crystal	symmetry	case	method	remark	top optical phonon [cm⁻¹]
BN (boron nitride)	-	2D sheet, +2% biaxial strain in its plane	r2SCAN meta-GGA	without LO-TO splitting	1254
ordered Sn0.5Ge0.5O2	Cmmm, #65	+3% biaxial strain in the (010) plane	GGA-PBE	without LO-TO splitting	704